Simulation summary

Crystal; Space group; System; Theory; Remark; Result
reaction HCl* → Cl* + H* on Si-terminated CoSi2(111) precovered with 9.9 Cl per nm²; -; 1.12 nm² cell; RPBE//rev-vdW-DF2; "the layer has a lower arrangement that the search missed; the surface itself rearranges; counts from the reactant's rearranged layer; may include a further rebuilding of the surface"; "transition-state level on the energy profile, with the gas-phase reactant as zero 1.72 eV; transition-state energy relative to that on the clean surface, both referenced to the gas phase 1.35 eV"
non-crystalline As2Se3; -; one CH4 molecule, at one cell's bottleneck, in a ring of 6 As and 5 Se atoms, centred 2.08 Å from the nearest atom of the undisturbed glass, closest contact H to As 2.60 Å; rev-vdW-DF2 on r2SCAN+rVV10 geometries; "not checked against measurements; a learned potential made the glass; one of the path's saddles is unconfirmed, so the barrier may be too low; a lower path may be missing"; "activation energy of permeability (peak of the lowest-barrier path across the glass, gas-phase reference) 1.13 eV; ETS − E_min for diffusion (TS: highest point of the easiest path through the glass, min: lowest-energy site) 1.12 eV"
RuF5 adsorbed on Ru/Si-terminated CsCl-type RuSi(110) precovered with 10.3 F per nm²; -; 0.97 nm² cell; rev-vdW-DF2; "this method missed its lab check on clean surfaces; the surface itself rearranges; the layer rearranges into a lower form than its reference; an adsorbed state may be short-lived; the layer has a lower arrangement that the search missed; the search may have missed a lower arrangement of the layer; may include a further rebuilding of the surface; the layer is metastable"; surface binding energy of the adsorbate, Eb (negative if bound) -4.07 eV
bare Ge(100), with buckled dimers (p(2×2)); -; "band of the antisymmetric N-C stretch of CH3 bonded to N (mixed with the rock of CH3 bonded to N; the lower in wavenumber of 2 such; one mode per cell) at the reacting site after the step Hf(NMe2)4 → Hf(NMe2)3* + NMe2*, 1.3 nm² cell"; r2SCAN+rVV10; the product may have lower forms; "average length of the bonds undergoing the stretching vibration 1.474 Å; Cartesian spring constant between the bonded atoms along the internuclear axis 17.7 eV/Å²; portion of the band attributable to the stated motion 55 %"
SiBr2N(CH3)2* → SiBrN(CH3)2* + Br* on the Si/Ti-terminated C54-TiSi2(131) surface (lattice parameters a < b < c); -; -; optB88-vdW//rev-vdW-DF2; "not checked against measurements; a bond is so stretched that an adsorbate may be little more than its pieces; a pose with a barely broken bond is lower"; reaction energy E_rxn, non-interacting separate adsorbates -0.56 eV
zincblende zinc sulphide; -; defect pair of an Al substitutional on Zn and an Al substitutional on Zn, in its lowest form at each charge; DD-r2SCAN; not checked against measurements; "P_min (q = 0), lowest principal value of the elastic dipole tensor Pij (P > 0 for expansion) -1.5 eV; intermediate eigenvalue of the elastic dipole tensor in charge state 0 (positive for lattice expansion) 1.1 eV; maximum eigenvalue of the elastic dipole tensor Pij for q = 0 (positive = expansive) 1.6 eV"
zincblende gallium phosphide; -; Pt substitutional on Ga, charge -2, spin 1/2, about Cs symmetry, nucleus: Pt with 4 P at 2.32 to 2.33 Å, part of the defect and with the most spin; r2SCAN on HSE06 geometries; -; atomic spin population (Voronoi partitioning) 0.379 electrons
initially bare Al(110), then modified (added F: 2.2 per nm²); -; recoil ejection of AlF from the surface, kick along the outward normal to the group AlF as a whole, which has 7 Al-Al bonds to the surface and whose Al lies 1.67 Å below the highest atom, 0.90 nm² cell at 0 K; PBEsol on r2SCAN geometries; the same calculation in r2SCAN missed its lab check on differences between elements' cohesive energies; rigid separation energy of neutral AlF from the surface (no atoms relaxed) 2.31 eV
(001)-oriented polar orthorhombic Hf0.5Zr0.5O2 (space group Pca2_1) between short-circuited tantalum-terminated TaN(111) electrodes; -; 8 cation planes thick, ordered alloy, rock-salt TaN strained to fit the film, abrupt single-domain model, polarization counted from cubic fluorite, with 1/2 O added for each outermost cation at its top interface, polarized away from the top interface, at the interface that the polarization points away from; r2SCAN+rVV10; "not checked against measurements; an electrode reconstructed"; "N_contacts/A for Hf(film)–Ta(electrode) 11.4 per nm²; shortest Hf(film)–Ta(electrode) distance 3.13 Å; mean interfacial bond length between film Hf and electrode Ta 3.45 Å"
tungsten (W); Im-3m, cubic; ordered alloy with Pb substituting for 1 of 16 W atoms, neutral W15Pb cell of symmetry Pm-3m, in tension along [100], other stresses relaxed; DFT (r2SCAN); -; "transverse strain perpendicular to the loading direction and to [010] at 1% tensile strain -0.3 %; transverse strain perpendicular to the loading direction and to [010] at 2.5% tensile strain -0.8 %; transverse strain perpendicular to the loading direction and to [010] at 5% tensile strain -1.5 %; transverse strain perpendicular to the loading direction and to [010] at 7.5% tensile strain -2.3 %; transverse strain perpendicular to the loading direction and to [010] at 10% tensile strain -3.1 %; transverse strain perpendicular to the loading direction and to [010] at 12.5% tensile strain -4.0 %"
β-phase Si3N4 (0001) surface with areal densities of 6.0 NH2/nm² and 6.0 NH/nm²; -; "band of the Mo-N stretch of N bonded to two C and Mo (mixed with the skeletal bend at Mo bonded to four N; the higher in wavenumber of 2 such; one mode per cell) at the reacting site after the step N-H* + Mo(NtBu)2(NMe2)2 → N-Mo(NtBu)2(NMe2)* + HNMe2, 1.5 nm² cell"; r2SCAN+rVV10; "such values missed their lab check in r2SCAN+rVV10; the product may have lower forms"; "harmonic vibrational frequency 581 cm^-1; harmonic wavenumber ν̃ of the deuterated analogue (D instead of H) 534 cm^-1"
amorphous Ga-Zn oxide (Ga:Zn = 1:1); -; "O atom (bonded to 1 Ga and 3 Zn; 2.97 Å from the defect) at interstitial H (charge -1; as H on metal; nearest metals Zn at 1.6 Å, Zn at 1.8 Å, Ga at 2.8 Å, Zn at 2.9 Å and Zn at 2.9 Å)"; LAK on r2SCAN geometries; "such values missed their lab check; a learned potential made the glass; usually not the lowest form at this charge"; ¹⁷O quadrupolar coupling constant C_Q -2.81 MHz
amorphous indium-zinc oxide (5:1 In:Zn); -; "In atom (bonded to 5 O; 3.10 Å from the defect) at interstitial H (charge +1; as a hydroxyl; nearest metals In at 2.6 Å, In at 2.7 Å, In at 2.7 Å, In at 2.8 Å and In at 2.8 Å)"; DFT (r2SCAN); "such values missed their lab check, which had only other elements; a learned potential made the glass"; "¹¹⁵In quadrupolar coupling constant C_Q 218 MHz; η (EFG) 0.68"
the reaction Ir(cod)(Cp)* → Ir(cod)* + (Cp)* on Ir(111) precovered with 5.6 NH per nm²; -; 1.61 nm² cell, cod: 1,5-cyclooctadiene; RPBE//rev-vdW-DF2; "the layer has a lower arrangement that the search missed; the search may have missed a lower arrangement of the layer; the saddle is mainly another motion than the bond's breaking; the reactant is unbound in this method, so this means little"; intrinsic activation energy of the surface step, from the adsorbed reactant 2.59 eV
aniline adsorbed on GaN(0001), with three Cl for every four top Ga atoms; -; coverage 0.95 per nm², intact; rev-vdW-DF2//r2SCAN+rVV10; "not checked against measurements; the slab has an unscreened polarization field; a bond of the surface opens"; adsorption energy, negative when adsorption is favourable -0.44 eV
interstitial H in amorphous In-Nb oxide (In:Nb = 5:1); -; mean over sites; DFT (r2SCAN); "a learned potential made the glass; not checked against measurements; some of its traps are shallow in r2SCAN, and may ionise in a larger cell"; energy of a hydroxyl group with two neighbouring trapped electrons, referenced to the hydride (net charge -1) -0.55 eV
hydroxylated wurtzite ZnO(10-10), with 3.0 terminal OH, 3.0 bridging OH and 3.0 H2O per nm²; -; "Cl atom (in ClH2Si; bonded to Si) of the adsorbed product of the step O-H* + SiH2Cl2 → O-SiH2Cl* + HCl, coverage 0.75 per nm²"; r2SCAN on r2SCAN+rVV10 geometries; the product may have lower forms; "Bader charge on Cl in the ground state -0.77 e; QTAIM charge of Cl in the presence of the core hole, including the hole's charge 0.01 e; increase in the adsorbate's Bader electron population with the core hole (an overestimate of the charge transfer) 0.14"
H elimination from adsorbed Ru(dmbd)(CO)3, Ru(dmbd)(CO)3* → Ru(CH3C(CH)C(CH2)CH3)(CO)3* + H*, on Ru(10-15) at a CO precoverage of 5.9 nm⁻²; -; 1.69 nm² cell, dmbd: 2,3-dimethylbutadiene; harmonic transition-state theory on r2SCAN+rVV10//rev-vdW-DF2; "the same calculation in rev-vdW-DF2 missed its lab check on clean surfaces' barriers; may be too fast, as any rise to the separated fragments isn't counted"; "log10 k_fwd (s⁻¹) at 200 °C 6.4; log10 k_fwd (s⁻¹) at 300 °C 7.7; log10 k_fwd (s⁻¹) at 400 °C 8.6"
amorphous Ga-Zn oxide (Ga:Zn = 5:1); -; "Ga atom (bonded to 4 O; 3.44 Å from the defect) at interstitial H (charge -1; as a hydroxyl; nearest metals Ga at 2.4 Å, Ga at 2.5 Å, Ga at 2.6 Å, Ga at 3.1 Å and Ga at 3.2 Å)"; DFT (r2SCAN); "not checked against measurements; a learned potential made the glass; metals trap two of the electrons; includes a lasting rearrangement of the glass; without the cell's charged background, about 0.2 eV higher per unit of positive charge; with the core hole its sign may differ"; "Ga 1s binding energy shift in the initial-state approximation, relative to the Ga mean in the pristine film 0.18 eV; initial-state Ga 1s core-level shift (CLS) from the same atom's binding energy in the pristine structure -0.07 eV"
pristine Cu2O(111); -; "surface Cu atom (bonded to O; 2.8 Å below the adsorbate-free surface's top heavy atom) beside reacted Si2Cl6 (split into Cl4Si2 (on Cu and O) and 2 × Cl (on Cu)), coverage 0.81 per nm²"; r2SCAN+rVV10; "another termination may be more stable; the surface is metastable, as it has a lower form; other products may be lower"; bond length d(Cu-O) 1.97 Å
hydrogen interstitial defect in amorphous In-Ga-Zn oxide of metal composition In:Ga:Zn = 4:2:3; -; 168-atom sample no. 3, Fermi level at the conduction band minimum, against ½H2; DFT (r2SCAN); "a learned potential made the glass; the activation energy is too high, to judge by measurements; corrected for the glass's own relaxation"; ΔEf(min) + ΔEm(long-range) for charge state +1 -0.15 eV
amorphous indium-gallium oxide (1:1 In:Ga); -; "O atom (bonded to 3 In and 1 Ga; 2.48 Å from the defect) at interstitial H (charge -1; as H on metal; nearest metals Ga at 1.5 Å, In at 2.0 Å, In at 2.8 Å, Ga at 3.1 Å and In at 3.5 Å)"; LAK on r2SCAN geometries; "such values missed their lab check; a learned potential made the glass; usually not the lowest form at this charge"; ¹⁷O quadrupolar coupling constant C_Q -2.46 MHz
reaction Al(CH3)2Cl* → Al(CH3)Cl* + CH3* on Al-terminated γ-TiAl(110) precovered with 8.8 CH3 per nm²; -; 1.37 nm² cell; rev-vdW-DF2; "this method missed its lab check on clean surfaces' barriers; the layer has a lower arrangement that the search missed; the barrier may be too high, as the path starts above the reactants' lowest state; the saddle has no imaginary mode on a rigid slab; the surface itself rearranges; counts from the reactant's rearranged layer; the top may be too high, as its layer is in a higher form than the reactant's; the search may have missed a lower arrangement of the layer; may include a further rebuilding of the surface; the layer is metastable; DFT didn't follow the whole path; it binds differently on the clean surface"; transition-state energy relative to that on the clean surface, both referenced to the gas phase 1.37 eV
Lu–Ta pair (neutral atoms, isolated); -; lowest electronic state found, head-on collision, by centre-of-mass energy; scalar-relativistic PBE0; "not checked against measurements; lacks spin-orbit coupling, which matters here"; "apsis of the collision at 1 eV 1.955 Å; apsis of the collision at 3 eV 1.845 Å; apsis of the collision at 10 eV 1.652 Å; apsis of the collision at 30 eV 1.442 Å; apsis of the collision at 100 eV 1.189 Å"
orthorhombic nickel monosilicide (NiSi); Pnma, orthorhombic; self-supporting film (orientation (100), thickness 1.28 nm), 20 atomic layers, both faces Si-terminated and cut 0.87 Å above the next Ni layer, with 5.4 N atoms/nm² adsorbed in an ordered layer on the top face; PBEsol on rescaled r2SCAN geometries; "this method missed its lab check on elements' work functions; partly reconstructed from the ideal cut"; mean work function φ (upper and lower surfaces) 5.06 eV
non-crystalline In–Ga–Zn oxide with [In]:[Ga]:[Zn] = 10:1:1; -; "In atom (with a share of the trapped electrons; neighbours O at 2.07, 2.13 and 2.13 Å; H at 2.34 Å; nearest metal In at 2.97 Å; 1.66 Å from the defect) at an O vacancy with one H 3.6 Å away (charge -1; as H on metal; the missing O was bonded to 3 In and 1 Zn; the metals nearest to the vacant site are In at 1.7 Å, In at 2.0 Å, In at 2.3 Å, In at 3.5 Å and In at 3.9 Å)"; LAK ΔSCF on r2SCAN geometries; "not checked against measurements; a learned potential made the glass; it may ionize in a larger cell; metals trap two of the electrons, and in HSE06 such forms are almost never as stable as charge +1; without the cell's charged background, about 0.2 eV higher per unit of positive charge"; In 3d XPS binding energy shift vs. the mean over In atoms in the defect-free film -0.32 eV
α-cristobalite SiO2(101) with 4.9 single silanols per nm²; -; "band of the O-H stretch of OH bonded to Hf (the 2nd highest in wavenumber of 3 such; one mode per cell) at the reacting site before the step Hf-O-H* + InMe3 → Hf-O-InMe2* + CH4 (earlier: HfCl4 binds at O-H and loses Cl as HCl, then H2O replaces the grafted group's Cl with OH, releasing HCl (three times)), 1.6 nm² cell"; DFT-PBEsol; not checked against measurements; IIR per cell (E ⊥ surface) 0.8 km/mol
non-crystalline La2Si2O7; -; reaction Si-O + H2S → Si-SH + H-O of one molecule with one Si-O bond, at one 1.66 Å bond picked as typical, with the attacked Si bonded to 4 O, and the leaving O to 2 Si at an angle of 118° to the bond, with the molecule beside it, before it reacts; r2SCAN+rVV10; "a learned potential made the glass; other bonds change too"; "r(Si_attacked–O_leaving) 1.64 Å; distance of the molecule's sulfur atom from the attacked silicon atom 3.30 Å; distance between the attacking molecule's sulfur and the transferring hydrogen 1.35 Å; distance between the leaving O and the transferred H 3.41 Å"
the reaction Cu(hfac)2* → Cu(hfac)* + hfac* on Al-terminated θ-CuAl2(001) precovered with 10.9 H per nm²; -; 1.83 nm² cell, hfac: hexafluoroacetylacetonate; harmonic transition-state theory on r2SCAN+rVV10//rev-vdW-DF2; "the same calculation in rev-vdW-DF2 missed its lab check on clean surfaces' barriers; the saddle has no imaginary mode on a rigid slab; the surface itself rearranges; the layer rearranges into a higher form than its reference, and a lower one may exist; may be too fast, as any rise to the separated fragments isn't counted"; log10 of the unblocked reaction probability per gas-surface encounter at 300 °C (no blocking by the layer) 0.0
wurtzite AlN; P63mc; Be on Al's site next to a vacancy of Al, charge -1, spin 3/2, about Cs symmetry, nucleus: N with 1 Be at 1.76 Å and 2 Al at 1.87 Å, with the most spin; DD-PBE0 on HSE06 geometries; "a state with opposed spins is lower; the ground state is unsure"; "¹⁴N isotropic hyperfine coupling constant 8.17 MHz; ¹⁴N dipolar HFCC A_dip (A∥ = A_iso + 2A_dip) 11.9 MHz; ¹⁴N quadrupole coupling constant e²qQ/h 5.28 MHz; atomic spin population (Voronoi partitioning) 0.787 electrons"
trigonal ditantalum nitride (Ta2N); P-31m, trigonal; Rh substitutional on Ta; DFT (r2SCAN); not checked against measurements; solution energy of Rh relative to bulk Rh and bulk Ta 2.15 eV
H interstitial near the Si(001) interface with Si2N2O; -; 0.4 Å into the amorphous Si2N2O from interface 2, bonded to 1 N at charge +1, bonded to 1 N at charge -1; hybrid DFT (HSE06); "one site in one model; one charge is only metastable; the H stays a proton, with its electrons on the stack's own atoms; this method missed its lab check; includes rebonding"; "vertical transition level relative to the Si valence band maximum, q = 0 → +1 0.03 eV; Franck-Condon relaxation energy in charge state +1 after the vertical transition from 0 1.80 eV; mass-weighted displacement ΔQ between charge states +1 and 0 10.4 amu^½ Å"